Zn2SnGeN4 (space group I-4); r2SCAN (remark: doubtful); static dielectric constant 11
CsO (space group Cmce), +2.25% uniaxial strain along [010]; GAM; static dielectric constant 10